{"formula": "bare Cu(111) surface", "case": "surface Cu atom (bonded to 9 Cu, and to Hf of the adsorbate; level with the adsorbate-free surface's top heavy atom; one of 2 alike) beside intact adsorbed Hf(OtBu)4, areal coverage of 0.67 per square nanometer", "xc": "r2SCAN ΔSCF on r2SCAN+rVV10 geometries", "remark": "its lab check passed, but had no case like this", "Cu 2p3/2 binding energy (referenced to the Fermi level, calibrated to one measured line) [eV]": 932.77, "Cu 2p3/2 core-level shift with respect to the substrate line [eV]": -0.03, "Cu 2p3/2 initial-state shift vs. the substrate line [eV]": -0.08, "final-state term of ΔEB(Cu 2p3/2) relative to the substrate peak [eV]": 0.05}